Computed values

crystal; symmetry; functional; result
SnZnY2N4; Pm, no. 6; PET-OMAD-S (machine-learned potential); K_0 92 GPa
PbZr3O; Cmcm, no. 63; LDA; electronic density of states near the Fermi level (within about 0.2 eV) 0.752 states/eV per atom